DFT results

compound; space group; system; method; remark; result
Co3 Fe2 Pt3; P4mm, no. 99; -; DFT-LDA; -; "electronic density of states near the Fermi level (within about 0.2 eV) 0.896 states/eV per atom; spin polarization near the Fermi level -25.53 %; largest local magnetic moment (spin contribution) 2.844 μ_B"
Co1 Fe2 Mn1; C2/m, no. 12; -2.4% uniaxial strain along [100]; GGA-PBE; -; "electronic density of states near the Fermi level (within about 0.2 eV) 1.006 states/eV per atom; spin polarization near the Fermi level 31.53 %; largest local magnetic moment (spin contribution) 2.388 μ_B; E(ε) − E(0) 5.577 meV/atom; uniaxial tensile stress (negative in compression) -6.686 GPa"
blue gold (AuIn2); -; -0.5% biaxial strain in the (001) plane; PBEsol+D3(BJ); -; "electronic density of states near the Fermi level (within about 0.2 eV) 0.329 states/eV per atom; ⟨v_F⟩ 11.64 10⁵ m/s; E(ε) − E(0) 0.413 meV/atom; mean in-plane stress (negative in compression) -0.582 GPa"
simple cubic Sb; -; -; r²SCAN; doubtful; electronic density of states near the Fermi level (within about 0.2 eV) 0.474 states/eV per atom
Bi2 Pb1 Sn1; P3m1, no. 156; +1.5% biaxial strain in the (0001) plane; GGA-PBE; -; "electronic density of states near the Fermi level (within about 0.2 eV) 0.292 states/eV per atom; E(ε) − E(0) 1.335 meV/atom; mean in-plane stress (negative in compression) 0.419 GPa"
Cl6 K2 W1; Fm-3m, no. 225; +1% biaxial strain in the (001) plane, other dimensions held; r²SCAN; -; "electronic density of states near the Fermi level (within about 0.2 eV) 1.183 states/eV per atom; E(ε) − E(0) 0.404 meV/atom; mean in-plane stress (negative in compression) 0.386 GPa"
Ru; -; -; GGA-PBE; -; electronic density of states near the Fermi level (within about 0.2 eV) 0.843 states/eV per atom
Bi1 O3 Ti1; P4mm, no. 99; -; LAK; -; electronic density of states near the Fermi level (within about 0.2 eV) 0.497 states/eV per atom
C2 Ge1 Si3; I-4m2, no. 119; -0.8% uniaxial strain along [110]; vdW-DF; -; electronic density of states near the Fermi level (within about 0.2 eV) 0.191 states/eV per atom
Ti5Te4; I4/m; at 8 GPa; GGA-PBE; -; electronic density of states near the Fermi level (within about 0.2 eV) 0.672 states/eV per atom
MoRu; P-6m2; -; GGA-PBE; -; "electronic density of states near the Fermi level (within about 0.2 eV) 0.936 states/eV per atom; ⟨v_F⟩ 4.891 10⁵ m/s"
Co1 Cu1 Pt1; P3m1, no. 156; +4.5% biaxial strain in the (0001) plane, other dimensions held; GGA-PBE; -; "electronic density of states near the Fermi level (within about 0.2 eV) 1.169 states/eV per atom; ⟨v_F⟩ 2.983 10⁵ m/s; spin polarization near the Fermi level -65.77 %; largest local magnetic moment (spin contribution) 1.877 μ_B; E(ε) − E(0) 67.64 meV/atom; mean in-plane stress (negative in compression) 15.88 GPa"